## PtIn2 in Fm-3m, Si substituting for Pt, 12.5% Si
r²SCAN results
lattice constant a: 6.421 Å
mean distance from the doped site to its 8 nearest neighbours: 2.848 Å
change in volume per atom: 0.784 %

## Cr3Si-type Nb₃Si
LDA results
density of states within about 0.4 eV of the Fermi level: 1.056 states/eV per atom

## Zr₂SiGeO₈ in I-4m2, No. 119
SOGGA results
formation energy: -2.91 eV per atom

## K₃MgZn₂As₃O₁₂ in C2, No. 5
HSE results
volume: 17.6 Å³ per atom

## Pd₂AuAl in P4/mmm, No. 123, Cu replacing Pd (CuPd), substituted fraction x = 1/16
GGA-PBEsol results
substitution energy: 0.95 eV

## NiAg₅Cu₆Sn₄ in Pm, No. 6
vdW-DF3-opt2 results
density of states within about 0.4 eV of the Fermi level: 0.310 states/eV per atom

## Ga2Ge2O7 in P21/c, (010) surface, 14.6 Å film
GGA-PBEsol results
electron affinity: 5.77 eV

## Cs2RbCr3Se6 in Cm
HSE results
bulk modulus: 46 GPa

## TaW3Mo8 in Immm
PET-MAD-S 1.6 (machine-learned potential) results
bulk modulus: 197 GPa

## CoNiAgAl₃ in I4/mmm, No. 139
r²SCAN results
density of states within about 0.4 eV of the Fermi level: 0.500 states/eV per atom
shear modulus (Hill average): 57.99 GPa
Young's modulus (Hill average): 153.6 GPa
energy of mixing from Co2AgAl3 and Ni2AgAl3 in the P4/mmm structure: 21.90 meV/atom
Poisson's ratio (Hill average): 0.324
longitudinal speed of sound in a polycrystal: 5.859 km/s

## monoclinic AlNbO₄, Cd replacing Nb (CdNb), 25% Cd-doped
DD-r²SCANH results
remark: doubtful
theoretical widest gap near the Fermi level: 3.373 eV

## MnFe₂Ni₂ in R-3m, No. 166
GGA-PBEsol results
elastic constant C13: 104.8 GPa
elastic constant C33: 420.7 GPa
elastic constant C44: 56.91 GPa
largest spin moment on one atom: 2.338 μB
Poisson's ratio (Hill average): 0.355
longitudinal speed of sound in a polycrystal: 5.679 km/s

## Co3PdNi6 in P21/m, (010) surface, 7.0 Å film
N12 results
remark: doubtful: it includes the strain energy of another functional's geometry
surface energy: 2.35 J/m²

## Cs3TaO4 in I-42m
HSE results
theoretical band gap: 4.46 eV

## Y₅Bi₄S in I4/m, No. 87
r²SCAN+SOC results
remark: doubtful: it includes the strain energy of another functional's geometry
formation energy: -1.30 eV per atom

## Mg₄ZrNb₃N₈ in R-3m, No. 166, neutral Mg vacancy (VMg) (site 1 of 2), periodic cell with 32 atoms
r²SCAN results
mean outward shift of the defect site's first shell of neighbours: 0.078 Å
largest shift of a host atom: 0.091 Å